r2SCAN predicts that rhombohedral ordered In₀.₇₅Al₀.₂₅N (112̄0) (space group R3̄m, no. 166) (4.8 Å thick) has a surface energy per unit area of 2.02 J/m².